Calculated properties

At the WC level, NbCu2Al (P4/mmm) (remark: doubtful: it includes the strain energy of another functional's geometry) shows a ΔH_f of -0.12 eV/atom.